Computed values

Ta2WMoC4 (Amm2)
functional: PBEsol
phonon-limited resistivity at 300 K: 41 μΩ cm

NbRh2Zn (#139)
functional: PBEsol
phonon-limited resistivity at 300 K: 13 μΩ cm

CaY2Cu (#123)
functional: PBEsol
phonon-limited resistivity at 300 K: 83 μΩ cm

ZrTiGe (#139)
functional: PBEsol
phonon-limited resistivity at 300 K: 36 μΩ cm

Sc2MgZn (#123)
functional: r²SCAN
phonon-limited resistivity at 300 K: 41 μΩ cm